First-principles data

crystal & space group & system & method & remark & result \\
\hline
TiNbCN & P-6m2 & P substituting for C (next to 5 Nb), 8.33% P & BLYP & - & D(E) averaged from about 0.4 eV below to about 0.4 eV above E$_F$ 0.498 states/eV per atom \\
KLiPdCl6 & P312 & - & HLE16 & doubtful & electron effective mass m* 8.76 mₑ \\
Rb$_3$PtO$_4$ & No. 139 & neutral Rb self-interstitial, 32 atoms per supercell, pure elements as reference & BEEF-vdW & doubtful: it includes the strain energy of another functional's geometry & formation energy 1.02 eV \\
MnCo$_2$Ga$_3$ & No. 123 & (110) facet, t$_{film}$ = 3.9 Å & HSE06 & doubtful & vacuum work function 4.19 eV \\